First-principles data

Q³ α-cristobalite SiO2(101) surface (4.9 SiOH nm⁻²), band of the Si-O stretch of OH bonded to Si (mixed with the motion of the slab's own bonds; bend of OH bonded to Si; 7 modes per cell) at the reacting site after the step O-H* + RuCpEt(CO)2 → O-Ru(C5H5)(CO)2* + C2H6, 1.6 nm² surface cell by r²SCAN+rVV10 (remark: not checked against measurements; the product may have lower forms) => out-of-plane IR intensity per cell 370 km/mol